Calculated properties

Task: estimate the r2SCAN result for V solute atom at an Ru lattice site, coherent TB on (111), in ruthenium metal (Fm-3m) (remark: not checked against measurements; the reference site may not be converged).
Answer: segregation energy at the site closest to the fault plane (negative = bound) -0.116 eV

Task: estimate the LDA result for W-substituted SrTiO3 perovskite (1 W replacing Ti, 1 Sr vacancy, 4-f.u. cell) (stress-free P1 cell, most stable ordering found, pseudocubic frame with a ≤ b ≤ c, single-domain state at 0 K, strain held fixed) (remark: the same calculation in r2SCAN+rVV10 missed its lab check; the cell is polar, so this may be a frozen ferroelectric's response; omits the quantum motion that keeps real SrTiO3 non-polar).
Answer: smallest eigenvalue of the static dielectric tensor 58.7, second-largest principal static dielectric constant 160 and largest principal static dielectric constant 232

Task: estimate the r2SCAN+rVV10 result for a gain peak (mostly the bend of CH bonded to two C; the 2nd highest in wavenumber of 3 such) in the infrared difference spectrum (after less before, reacting groups only, field normal to the surface, 20 cm-1 line width) of the step OH* + aniline → NHPh* + H2O on hydroxylated m-HfO2(-111) (2.3 terminal OH and 2.3 μ-OH per nm²) (simulation cell of 1.3 nm²) (remark: not checked against measurements; the product may have lower forms).
Answer: IR intensity gained per cell (single-line equivalent at equal height) 1.2 km/mol

Q: What does rev-vdW-DF2 give for BBB* → B2* + B* on Al/Sc-terminated Al3Sc(111) (remark: the surface itself rearranges)?
A: The length of the breaking B-B bond at the TS is 2.35 Å, the TS imaginary mode frequency with a frozen slab (absolute value) is 144 1/cm, the net adsorbate charge at the transition state from Bader analysis is -4.53 e and the change in forward activation energy on including zero-point energy is -0.05 eV.

Task: estimate the ωB97M-V without VV10//ωB97X-D3(BJ) result for gaseous InH(NEtMe) (name: (ethylmethylamido)hydridoindium) (remark: not checked against measurements).
Answer: static isotropic electronic polarizability α_iso 14.1 Å^3

Q: What does PBEsol give for the band of the bend of OH bonded to Si (mixed with the motion of the slab's own bonds; Si-O stretch of OH bonded to Si; the 3rd highest in wavenumber of 4 such; one mode per cell) at the reacting site before the step O-H* + SiMe2(NMe2)2 → O-SiMe(NMe2)2* + CH4 on a-SiO2 surface at a coverage of 4.1 OH/nm² (simulation cell of 1.5 nm²) (remark: not checked against measurements; one small patch, and a learned potential made the glass; less sure, as it couples to atoms that were held)?
A: The IR intensity per cell with the field normal to the surface is 55 km/mol.

Q: What does r2SCAN+rVV10//rev-vdW-DF2 give for the elementary step COH* → CO* + H* on the N-terminated (10-11) surface of ε-phase TaN (remark: the same calculation in rev-vdW-DF2 missed its lab check)?
A: The forward barrier Ea,fwd, referenced to the adsorbed reactant is 0.58 eV.

Q: What does r2SCAN + Landauer transport give for O at the Σ19 (331)[1-10] symmetric tilt grain boundary in fcc Cu (interstitial, 3.59 solute atoms per nm²) (remark: this method missed its lab check on pure metals' clean boundaries; the solute changed the boundary's structure; may not be converged)?
A: The ΔRA relative to the clean boundary is 0.152 fΩ m², the resistance-area product is 0.407 fΩ m², the average probability of electron reflection is 32.0 % and the conductance per area from the Landauer formula is 0.7868 ×10¹⁵ S/m².

Q: What does rev-vdW-DF2 with HSE06 band edges give for a Sn atom occupying a C lattice site in 3C-silicon carbide (F-43m) (μi = μi(pure element) for every species) (remark: not converged with the cell's size; not checked against measurements)?
A: The formation energy for EF in the middle of the band gap is 8.03 eV and the favoured charge state with the Fermi energy at the middle of the band gap is 0.00 e.

Task: estimate the r2SCAN+rVV10 result for the reaction Ru(tmm)(CO)3 → C7H5O3Ru* + H* (by C-H scission, and then H2O leaves to the gas, taking the surface's OH with it; Ru(tmm)(CO)3 = tricarbonyl(trimethylenemethane)ruthenium) on wurtzite CoO(0001) with 5.7 bridging OH per nm² (a model of cobalt's native oxide) (1.40 nm² cell) (remark: not checked against measurements).
Answer: E(adsorbed products) − E(separated reactants), with the surface annealed -0.23 eV, ΔEr for non-interacting reactants going to non-interacting products, with the surface annealed 1.11 eV and reaction energy for desorption of the gaseous product 1.34 eV

Task: estimate the scalar-relativistic LDA result for the Na–Br pair (neutral atoms, isolated) (lowest state found, head-on (180° c.m. scattering), c.m. energies) (remark: not checked against measurements).
Answer: closest-approach distance at 1 eV 1.714 Å, closest-approach distance at 3 eV 1.634 Å, closest-approach distance at 10 eV 1.450 Å, closest-approach distance at 30 eV 1.187 Å, closest-approach distance at 100 eV 0.897 Å and closest-approach distance at 300 eV 0.680 Å

Task: estimate the r2SCAN+rVV10 result for the reaction Si-Si + H2O → Si-OH + H-Si of one molecule with one Si-Si bond in a-SiC:H with 42 at.% H (modeled as Si40C44H60) (at a single typical bond 2.31 Å long, where the attacked atom has 1 Si–H, 2 Si–C and 1 Si–Si bonds and the leaving atom has 2 Si–C and 2 Si–Si, its back-bonds at 103°, 113° and 114° to the reacting bond) (remark: this method missed its lab check on reaction energies; the glass is a bond-switching model).
Answer: Gibbs energy of reaction ΔrG (25 °C, all partial pressures 1 bar) 0.80 eV, Gibbs energy of reaction ΔrG (400 °C, all partial pressures 1 bar) 1.41 eV and Gibbs energy of reaction ΔrG (900 °C, all partial pressures 1 bar) 2.18 eV

Q: What does B2GP-PLYP-D3(BJ)//ωB97X-D3(BJ) give for the gas-phase dissociative electron attachment e⁻ + Hf(OMe)3(SMe) → Hf(OMe)3⁻ + SMe (remark: not checked against measurements)?
A: The thermodynamic threshold energy at 0 K is 3.57 eV.

Task: estimate the r2SCAN result for copper segregated at the Mo(110)∥Ru(0001) coincidence interface (substituting on the most compressed Mo site, one solute atom per 1.05 nm², matched at 15:16 surface cells, rotated by 24.7°, Ru strained by 3% and 0.9%) (remark: not checked against measurements; an idealized interface, with no sites tried inside the Ru).
Answer: segregation energy ΔE_seg from a bulk Mo substitutional site (negative if bound) -0.24 eV

Q: What does r2SCAN with semicore states give for an O atom (bonded to 4 Zn at 1.89 to 2.00 Å) in amorphous In-Zn-O with In:Zn = 1:1 (no defects, quench #1) (remark: such values missed their lab check; a learned potential made the glass)?
A: The ¹⁷O NMR quadrupolar coupling parameter C_Q is 0.94 MHz.

Q: What does r2SCAN give for an Pt atom dissolved interstitially in amorphous TaN (initially placed in the largest voids and relaxed, averaged over sites) (remark: a learned potential made the glass)?
A: The net atomic charge of Pt from Bader analysis, saddle point of the easiest hop is -0.56 e, the QTAIM atomic volume of Pt at the saddle point of the hop with the smallest migration barrier is 20.4 Å^3, the Pt magmom at the transition state of the easiest hop is 0.0 μ_B and the shortest interatomic distance to Pt at the saddle point of the minimum-barrier jump is 2.08 Å.

Task: estimate the B3LYP-D4/C-PCM result for the intermediate in the aqueous cleavage of the Si-O bond of SiH-O at a corner of the cage Si4O6, whose other corners bear H (a cluster model of hydrogen silsesquioxane) by HF2⁻ (3 further explicit waters, etchant at 1 mol/L, associative path; at this point: adduct).
Answer: Si-O bond distance (bond to the leaving group) 1.714 Å, Si-F bond length (entering group) 1.750 Å and angle between the newly formed bond and the leaving-group bond 90 degrees

Q: What does r2SCAN give for a free-standing 2.18 nm thick (111) film of NiSi2 (Fm-3m) (21 atomic layers, both faces Si-terminated and cut 0.78 Å above the next Ni layer) (remark: this method missed its lab check on elements' work functions)?
A: The work function is 4.61 eV.

Q: What does LAK on r2SCAN geometries give for an O atom (bonded to 1 In and 2 Ga; 3.64 Å from the defect) at interstitial H (charge +1; as a hydroxyl; nearest metals Zn at 2.6 Å, In at 2.6 Å, In at 2.8 Å, Zn at 2.8 Å and Ga at 3.0 Å) in amorphous InGaZnO_x (In/Ga/Zn molar ratio 1/1/2) (remark: such values missed their lab check; a learned potential made the glass)?
A: The ¹⁷O NMR quadrupolar coupling parameter C_Q is 4.46 MHz.

Task: estimate the RPBE on rescaled r2SCAN geometries result for an extra H atom in amorphous Ta36Si14N50 (in one cell, at the most stable site, with nearby atoms Si 1.63, Ta 1.89, N 2.46 Å away, without zero-point energy) (remark: not checked against measurements; a cell of the glass isn't fully settled; a learned potential made the glass).
Answer: solution energy per atom at the energetically most favourable site, relative to H2(g) 0.02 eV

Q: What does ωB97M-V//ωB97X-D3(BJ) give for the insertion reaction WF6 + SiH2 → W(SiH2F)F5 in the gas phase (remark: this method missed its lab check on activation energies)?
A: The singlet TS enthalpy relative to isolated reactants (T = 298 K) is 13.1 kJ mol⁻¹.

Q: What does r2SCAN give for cleavage through a sheet of Mg on Al sites in the (10-10) plane of AlN (P63mc) (wurtzite structure, 1.62 Mg per nm² or 1 per 4 primitive cells of the plane, neutral cell, cut between atomic planes 1.79 Å apart, with Al and N outermost on both sides, with Mg on the relaxed surface after cleaving)?
A: The Bader charge on Mg is 1.64 e, the shortest Mg-N interatomic distance is 1.983 Å, the vertical position of Mg with respect to the outermost host atom (positive outward) is 0.10 Å and the μ(Mg) is 0.00 μ_B.

Task: estimate the ωB97M-V//PBE0-D3(BJ) result for the gas-phase reaction HfEt(NMe2)3 → Hf(NMe2)3 + Et (remark: not checked against measurements).
Answer: bond dissociation energy at 298 K (as an enthalpy) 315.4 kJ mol⁻¹, reaction Gibbs energy, ΔrG, at T = 298 K and p = 1 bar 261 kJ mol⁻¹, reaction Gibbs energy, ΔrG, at T = 500 K and p = 1 bar 223 kJ mol⁻¹ and reaction Gibbs energy, ΔrG, at T = 700 K and p = 1 bar 186 kJ mol⁻¹

Task: estimate the r2SCAN result for an N dangling bond (backed by two Si and one Al) with Se in place of the N near the interface of Si3N4 on the polar faces of Al0.25Ga0.75N (1.1 Å into the amorphous Si3N4 from interface 1, the metal face, (0001), of Al0.25Ga0.75N against Si3N4) (remark: one site in one model; one charge is only metastable; the same calculation in HSE06 missed its lab check).
Answer: Fermi level position above the Al0.25Ga0.75N VBM where the stable charge state changes between +1 and 0 0.55 eV

Q: What does PBEsol give for the band of the Ge-H stretch of GeH bonded to three Si (one mode per cell) at the reacting site after the step Si-H* + MoO2Cl2 → Si-MoO2Cl* + HCl on H:Si0.5Ge0.5(100)-2×1 with both atoms of every dimer singly H-terminated (simulation cell of 1.2 nm²) (remark: not checked against measurements; one random arrangement of the alloy; the product may have lower forms)?
A: The IR intensity per cell with the field normal to the surface is 10 km/mol.

Task: estimate the RPBE//rev-vdW-DF2 result for the surface reaction CHNH_ads → CNH_ads + H_ads on single-crystal Mo(321).
Answer: forward barrier Ea,fwd, referenced to the adsorbed reactant 0.61 eV

Task: estimate the HSE06 + Boltzmann transport with a constant mean free path result for Ca2Cu6P5 (I4/mmm) (r2SCAN-relaxed structure) (remark: the same calculation in r2SCAN missed its lab check).
Answer: ordinary Hall coefficient for B ∥ a and ωcτ ≪ 1 at 295 K (RH < 0 for electrons) 17.2 ×10⁻¹⁰ m³/C, RH (ordinary, B → 0, B ∥ c, T = 295 K, negative if electron-like) 7.95 ×10⁻¹⁰ m³/C and orientationally averaged weak-field ordinary Hall coefficient at 295 K 14.1 ×10⁻¹⁰ m³/C

Q: What does RPBE give for C segregant at the N-terminated Ru(0001)/TiN(111) coincidence interface (solute coverage 1 atom per 1.01 nm², 16:13 coincidence cell, 13.9° rotation, TiN strained 0.3% and 0.3%) (remark: the same calculation in r2SCAN missed its lab check; an idealized interface, with no sites tried inside the TiN)?
A: The ΔW_sep per solute atom (Rice-Wang), solute on the Ru fracture surface, negative for embrittlement is -1.26 eV.

Q: What does r2SCAN give for a Ga atom (bonded to 4 O; 3.94 Å from the defect) at an O vacancy holding two H (charge 0; as two H on metals; the missing O was bonded to 2 Ga and 1 Zn; nearest metals Ga at 1.7 Å, Ga at 1.9 Å, Zn at 3.4 Å, In at 3.9 Å and Ga at 4.1 Å) in amorphous InGaZnO4 of low density (5.24 g/cm³) (remark: not checked against measurements; a learned potential made the glass; with the core hole its sign may differ)?
A: The initial-state contribution to the Ga 1s binding energy shift from the average over Ga atoms in the defect-free film is 0.30 eV and the initial-state Ga 1s core-level binding energy shift relative to the same atom in the defect-free structure is -0.02 eV.

Task: estimate the scalar-relativistic r2SCAN result for the Mg–Al pair (neutral atoms, isolated) (lowest-energy state found, ratio of the interatomic potential to the unscreened nuclear repulsion) (remark: not checked against measurements).
Answer: screening function at an interatomic distance of 0.8 Å 0.0357, screening function at an interatomic distance of 0.9 Å 0.0255, screening function at an interatomic distance of 1 Å 0.0190, screening function at an interatomic distance of 1.1 Å 0.0146, screening function at an interatomic distance of 1.2 Å 0.0116 and screening function at an interatomic distance of 1.3 Å 0.00935

Q: What does ωB97X-D3(BJ) give for gaseous Co(CO)2(NO)(NCMe) (name: (acetonitrile)dicarbonyl(nitrosyl)cobalt)?
A: The N–Co–N angle is 114 degrees.

Q: What does ωB97X-D3(BJ) give for gaseous OsO2 (name: osmium dioxide)?
A: The stockholder (Hirshfeld) charge on Os is 0.54 e, the Hirshfeld net atomic charge on each oxygen is -0.27 e, the Os Hirshfeld spin population is 1.72 and the Hirshfeld spin density on each oxygen atom is 0.14.